Simulation summary

Compound & Case & Theory & Remark & Result \\
\hline
lone Os ad-atom on Ti(0001) & - & transition-state theory on PBEsol & the same calculation in r2SCAN+rVV10 missed its lab check on barriers; the program warned about an electronic state & k_hop per path along the easiest direction (T = 25 °C) 5.8e+06 s⁻¹; k_hop per path along the easiest direction (T = 100 °C) 7.4e+07 s⁻¹; k_hop per path along the easiest direction (T = 250 °C) 1.3e+09 s⁻¹; k_hop per path along the easiest direction (T = 400 °C) 6.7e+09 s⁻¹ \\
amorphous In-Ga-Zn-O (In:Ga:Zn = 5:1:6) & O atom (neighbours Zn at 1.98 Å (which has 3 O), In at 2.05 Å (3 O), In at 2.20 Å (6 O), Zn at 2.38 Å (5 O); 2.9 Å from the defect) at an O vacancy holding one H (charge -1; as H on metal; the missing O was bonded to 1 In and 2 Zn; nearest metals Zn at 1.9 Å, Zn at 2.0 Å, In at 2.4 Å, In at 2.7 Å and Zn at 2.8 Å) & HSE06 on r2SCAN geometries & such values missed their lab check; a learned potential made the glass; metals trap two of the electrons, and in HSE06 such forms are almost never as stable as charge +1 & ¹⁷O C_Q -2.35 MHz; electric field gradient asymmetry parameter 0.75 \\